Computed values

gas-phase reaction ZrEt4 → ZrHEt3 + C2H4 | ωB97M-V (remark: not checked against measurements; the saddle lies below the separated products) | HTS − H_reactants at 298 K, single step: 88.9 kJ mol⁻¹ | Gibbs free energy of activation at 298 K and 1 bar (one step): 111 kJ mol⁻¹ | Gibbs free energy of activation at 500 K and 1 bar (one step): 120 kJ mol⁻¹ | Gibbs free energy of activation at 700 K and 1 bar (one step): 127 kJ mol⁻¹ | one-step entropy change on activation at 298 K and 1 bar: -73 J/(mol K)
gas-phase reaction V(NEt2)4 → VH(NEt2)3 + EtN=CHMe | PBE0-D3(BJ) (remark: not checked against measurements) | HTS − H_reactants at 298 K, single step: 206.1 kJ mol⁻¹ | one-step entropy change on activation at 298 K and 1 bar: -17 J/(mol K)
gas-phase reaction MoO2Br2 + SiH3OH → MoO2(OSiH3)Br + HBr, second reactant: a molecular model of a lone silanol, in its smallest model; surface modeled: silica | PBE0-D3(BJ)//ωB97X-D3(BJ) (remark: not checked against measurements) | ΔH‡ (298 K, singlet path, vs. separated reactants): 32.9 kJ mol⁻¹
abstraction reaction NbCl5 + CH3 → NbCl4 + CH3Cl in the gas phase | CCSD(T)//ωB97X-D3(BJ) (remark: the same calculation in ωB97M-V missed its lab check on activation energies; its basis overbinds saddles with such heavy atoms, so the barrier is probably too low) | enthalpy of activation at 298 K (doublet pathway, from separated reactants): 24.2 kJ mol⁻¹
gas-phase reaction Si(CH3)2(N(CH3)2)2 + Si(NH2)4 → Si(CH3)2(N(CH3)2)(NHSi(NH2)3) + HN(CH3)2, second reactant: a molecular model of an amino group; surface modeled: silicon nitride | r2SCAN-D4//ωB97X-D3(BJ) (remark: not checked against measurements) | ΔH‡ (298 K, singlet path, vs. separated reactants): 126.7 kJ mol⁻¹
gas-phase reaction SnMe3(OiPr) → SnMe3(OH) + propene | PBE0-D3(BJ) (remark: not checked against measurements) | HTS − H_reactants at 298 K, single step: 247.8 kJ mol⁻¹ | one-step entropy change on activation at 298 K and 1 bar: 9 J/(mol K)
abstraction reaction BCl3 + CH3 → BCl2 + CH3Cl in the gas phase | r2SCAN-D4//ωB97X-D3(BJ) (remark: the same calculation in ωB97M-V missed its lab check on activation energies; the saddle lies below the separated products) | enthalpy of activation at 298 K (doublet pathway, from separated reactants): 125.6 kJ mol⁻¹
protolytic elimination of HCl from WOCl4 + N2H4 to form WO(NH2NH)Cl3 in the gas phase | ωB97M-V//ωB97X-D3(BJ) (remark: this method missed its lab check on activation energies) | ΔH‡ (298 K, singlet path, vs. separated reactants): -20.2 kJ mol⁻¹
the gas-phase protolysis ScCp3 + HI → ScCp2I + CpH | PW6B95-D3(BJ)//ωB97X-D3(BJ) (remark: the same calculation in ωB97M-V missed its lab check on activation energies) | ΔH‡ (298 K, singlet path, vs. separated reactants): 5.8 kJ mol⁻¹
gas-phase reaction HfCl4 + HF → HfFCl3 + HCl | ωB97M(2)//PBE0-D3(BJ) (remark: not checked against measurements; the reactants first form a complex; the barrier from the reactants' complex may be much higher) | one-step enthalpic barrier at 298 K, measured from the isolated reactants: 3.7 kJ mol⁻¹
gas-phase reaction AlH(CH3)2 → AlH(CH2) + CH4 | PBE0-D3(BJ) (remark: the same calculation in ωB97M-V missed its lab check on main-group barriers) | transition-state enthalpy relative to reactants at 298 K, one step: 309.0 kJ mol⁻¹ | activation entropy of an individual reaction step at 298 K and 1 bar: -12 J/(mol K)
abstraction reaction Al(CH3)2Cl + OH → Al(CH2)(CH3)Cl + H2O in the gas phase | r2SCAN-D4//ωB97X-D3(BJ) (remark: the same calculation in ωB97M-V missed its lab check on activation energies; the saddle lies below the separated products) | enthalpy of activation at 298 K (doublet pathway, from separated reactants): -131.2 kJ mol⁻¹